Calculated properties

zinc-blende InP [F-43m], Ga on P's site, net spin 3 μB at charge +1 and 2 μB at charge 0
functional: r2SCAN
remark: the same atoms are lower as another defect; the spin is unsure; such barriers missed their lab check, and real ones can be far lower
activation barrier for capture of an electron at charge +1, Marcus model: 0.35 eV
classical h⁺ capture barrier (CCD curve crossing, q_initial = 0): 0.00 eV
Marcus barrier for hole capture in charge state 0: 0.00 eV

amorphous ZrO2 on amorphous SiO2, Zr atom (bonded to 7 O at 2.01 to 2.40 Å; 3.0 Å into the amorphous ZrO2 from the interface) in a stack
functional: r²SCAN ΔSCF on HSE06 geometries
remark: atoms' shifts narrowly missed their lab check; one small model of the interface
E_B − ⟨E_B⟩ for Zr 3d (average taken inside the amorphous ZrO2): -0.16 eV

the gas-phase dissociation SiHF2 → SiF2 + H
functional: CCSD(T)//ωB97X-D3(BJ)
remark: not checked against measurements
bond dissociation energy D_0: 1.73 eV

w-AlN with 12.5% Zr and 4.17% compensating vacancies on the cation sublattice, zero pressure, single Al40Zr6N48 SQS realization, lowest switching path found with all atoms free to move independently, 48 f.u.
functional: r²SCAN+rVV10
remark: not checked against measurements
activation barrier for ferroelectric switching: 67.0 meV per formula unit